Calculated properties

compound  symmetry  case  theory  remark  result
the reaction Al(N(CH3)2)I* → AlI* + N(CH3)2* on Al/Sc-terminated Al3Sc(111)  -  -  r2SCAN+rVV10//rev-vdW-DF2  the same calculation in rev-vdW-DF2 missed its lab check  activation barrier from the adsorbed reactant 0.76 eV
amorphous InGaZnO4 (cooled at 3 K/ps)  -  H atom (neighbours Ga at 1.53 Å (which has 3 O); nearest O at 2.53 and 2.57 Å) at an O vacancy holding one H (charge -1; as H on metal; the missing O was bonded to 1 In and 2 Ga; nearest metals Ga at 1.6 Å, In at 1.6 Å, Ga at 2.2 Å, In at 3.1 Å and Ga at 3.6 Å)  DFT (r2SCAN)  such values missed their lab check, which had only other elements; a learned potential made the glass; metals trap two of the electrons, and in HSE06 such forms are almost never as stable as charge +1  quadrupole coupling C_Q of ²H 0.089 MHz; field-gradient asymmetry η 0.03
amorphous InGaZnO_x (In/Ga/Zn molar ratio 1/1/4)  -  Zn atom (bonded to 4 O; 3.38 Å from the defect) at an O vacancy (charge +2; the missing O was bonded to 1 In, 1 Ga and 1 Zn; nearest metals In at 2.2 Å, Zn at 2.3 Å, Ga at 2.8 Å, Zn at 3.1 Å and Zn at 3.4 Å)  DFT (r2SCAN)  not checked against measurements; a learned potential made the glass; without the cell's charged background, about 0.2 eV higher per unit of positive charge; with the core hole its sign may differ  initial-state Zn 1s binding-energy shift (relative to its element's mean in the defect-free film) -0.15 eV; initial-state Zn 1s binding-energy shift (relative to the same atom without the defect) -0.20 eV
Cu (111), bare  -  reaction AlMe3 → AlMe2* + Me* (AlMe3 = trimethylaluminium) at a full inhibitor layer of acetic acid (bound by AcOH → C2H3O2* + ½ H2; 6.7 per nm²), 1.48 nm² cell  r2SCAN+rVV10  not checked against measurements; from a constrained structure, not a true saddle; the inhibitors move aside, over an unknown barrier  transition-state energy (relative to the separated reactants) -0.15 eV; activation barrier (from the adsorbed state) 0.23 eV; shift of the transition-state energy by the inhibitor (inhibited less uninhibited surface, each at its best site) 0.77 eV
B2 LaAg  -  r2SCAN structure  LAK + Boltzmann transport with a constant mean free path  the same calculation in r2SCAN missed its lab check; the lattice has imaginary phonons at 295 K in one or more functionals  apparent carrier density from the size of the mean Hall coefficient at 295 K 6.63 ×10²² cm⁻³; Hall mobility at 295 K per nm of mean free path 0.800 cm²/(V s)
diamond (Fd-3m) with N on 1.56% of the C sites (2.8×10²¹ cm⁻³)  -  periodic array of neutral dopants, at the undoped r2SCAN lattice, site symmetry 3m, no spin-orbit coupling  LAK on r2SCAN geometries  not checked against measurements  calculated mean energy of the minority-spin impurity band in the gap (above the valence band edge) 4.48 eV; calculated bottom of the minority-spin impurity band in the gap (above the valence band edge) 3.91 eV; calculated top of the minority-spin impurity band in the gap (above the valence band edge) 4.75 eV; filling of the minority-spin impurity band in the gap 0.0 %; share on N of the minority-spin impurity band in the gap 19 %; share on N's neighbors of the minority-spin impurity band in the gap 43 %
the gas-phase dissociation SiMe3(NCO)⁺ → SiMe3⁺ + NCO  -  -  ωB97M-V//ωB97X-D3(BJ)  not checked against measurements  dissociation energy at 0 K 1.81 eV
Ir(111) under a methylated silica monolayer that faces it with 2 methyl groups and 2 hydroxyl groups per Si8O12 cell  -  a model of a low-k dielectric  DFT (r2SCAN)  not checked against measurements; an idealized interface  work of adhesion 0.072 J/m²
Ru (0001), bare  -  reaction [C5H6O2]H* + Ti(NMe2)4 → [C5H6O2]Ti(NMe2)3* + HNMe2 (Ti(NMe2)4 = tetrakis(dimethylamido)titanium) at a full inhibitor layer of acetylacetone (enol) (bound by Hacac → C5H7O2* + ½ H2; 2.5 per nm²), 1.57 nm² cell, gas at 10 Pa  transition-state theory on optB88-vdW//r2SCAN+rVV10  not checked against measurements; with estimated vibrations  log10 of the net rate per site in s⁻¹, ignoring competing reactions (150 °C) -0.4; log10 of the net rate per site in s⁻¹, ignoring competing reactions (250 °C) -1.7; log10 of the net rate per site in s⁻¹, ignoring competing reactions (350 °C) -2.5
hydrolysis of the Si-Si bond in Si(SiH3)2(OH)-SiH3 (a cluster model of silicon) in aqueous solution  -  no further explicit waters, etchant at 1 mol/L, direct path with no adduct  r2SCAN-D4/SMD//B3LYP-D4  this method missed its lab check; the change with temperature is unreliable  log10 of the Eyring rate per bond in s⁻¹ (80 °C, in pure water) -10.0; log10 of the Eyring rate per bond in s⁻¹ (160 °C, in pure water) -6.6
a 6-atom Co cluster on α-cristobalite SiO2(101) with 4.9 F per nm²  -  lowest form found, unreacted with the surface  DFT (PBEsol)  the same calculation in r2SCAN+rVV10 missed its lab check; rests on an intact structure that is metastable against reacting with the surface; a cluster changed between flat and heaped in this method  energy to detach one atom as an isolated adatom 4.75 eV; energy to split into adsorbed clusters of 4 and 2 atoms 4.87 eV; energy to split into adsorbed clusters of 3 and 3 atoms 5.22 eV
interstitial O2 molecule in a-InZnO with In:Zn = 2:1  -  Fermi level at the conduction band minimum, against O2 gas  HISS  a learned potential made the glass; not checked against measurements, and a related check on crystals missed; without dispersion  standard deviation over sites beside voids of the formation energy (charge 0) 0.46 eV; standard deviation over sites beside voids of the formation energy (charge -1) 0.41 eV; standard deviation over sites beside voids of the formation energy (charge -2) 0.45 eV
YF3(010) surface  -  reaction Y* + 3 F* + H(Me2amd)(g) → Y vacancy + YF2(Me2amd)(g) + HF(g) (Me2amd = N,N'-dimethylacetamidinate) at a top Y atom (originally bonded to 8 F), 1.66 nm² cell  HSE06-D3(BJ)//r2SCAN+rVV10  r2SCAN+rVV10 missed its lab check on which materials etch  overall reaction energy per atom removed 5.89 eV
hexagonal LiPt  P-6m2, no. 187  averaged over orientations, single crystal with fully diffuse surfaces  r2SCAN with spin–orbit coupling + a Boltzmann size-effect model  not checked against measurements; its bulk resistivity comes from a calculation that missed its lab check  thin-film resistivity at 295 K (5 nm thick) 25.1 μΩ cm; thin-film resistivity at 295 K (10 nm thick) 16.9 μΩ cm; thin-film resistivity at 295 K (20 nm thick) 12.5 μΩ cm; thin-film resistivity at 295 K (50 nm thick) 9.55 μΩ cm
wurtzite ZnO  P63mc  Ag on Zn's site next to interstitial H, charge 0, atom: O with 1 H at 0.98 Å and 3 Zn at 2.03 to 2.05 Å, 1.0 Å from the defect  DFT (r2SCAN)  -  Bader charge of O (ground state) -1.25 e; change in the Bader charge of O (from the perfect crystal) 0.02 e
two-atom system of uncharged Os and Bi in free space  -  lowest electronic state found, head-on collision, by centre-of-mass energy  scalar-relativistic LDA  not checked against measurements; lacks spin-orbit coupling, which matters here  distance of closest approach (at 1 eV) 1.926 Å; distance of closest approach (at 3 eV) 1.873 Å; distance of closest approach (at 10 eV) 1.747 Å; distance of closest approach (at 30 eV) 1.560 Å; distance of closest approach (at 100 eV) 1.297 Å